Calculated properties

BaSn₃S₄ in Pm / DFT-r2SCAN / shear modulus of elasticity 21 GPa / tensile modulus 53 GPa
P₂S₃ in Pnma / HSE06+D3 / atomic volume 18.9 A^3/atom
CsSb2S4 in P-1 / HSE06+D3 / atomic volume 26.4 A^3/atom
hexagonal Y₂O₂S in P3̄m1 / DFT-HSE06 / theoretical minimum vertical gap between the valence and conduction bands 4.38 eV / theoretical band-gap energy (incl. SOC) 4.08 eV / ρ_calc 4.92 g cm⁻³ / ΔE vs. competing phases -96 meV per atom [lab value: band gap 4.7 eV, density 4.9 g/cm³ (Tb-activated phosphor)]
InHf₂ZrN₂ in P6₃/mmc / DFT-r2SCAN / atomic volume 15.2 A^3/atom
RbV(HPO3)2 in Cmc21 / r²SCAN+U / shear modulus of elasticity 28 GPa / tensile modulus 70 GPa
Zr₆ON₂ in Pnnm / phonons alone in r²SCAN, at 300 K / r2SCAN electron mean free path at 300 K, including any spin-orbit correction 1.8 nm / ρ_ph(300 K) from r2SCAN with any SOC correction 140.96 μΩ cm
Zn₄TeSe₃ in R3m / Boltzmann equation in r²SCAN+rVV10 / fractional contribution of intermode tunnelling to κ_ph at T = 300 K from the phonon Boltzmann equation in r2SCAN 2.00 % / κ_L anisotropy (max/min) at 300 K from the r²SCAN phonon BTE 1.28 / smallest principal value of the lattice thermal conductivity tensor at 300 K from the Boltzmann transport equation with r²SCAN 10.23 W m-1 K-1 / mean ratio of phonon line width to phonon frequency at 300 K (DFT-BTE, r2SCAN) 1.00 % / BTE-calculated mean phonon thermal conductivity κ_ph at 300 K using the r²SCAN functional 12.15 W m-1 K-1 / orientationally averaged lattice contribution to the thermal conductivity for a crystallite size of 20 nm at 300 K (vdW-corrected r2SCAN) 2.96 W m-1 K-1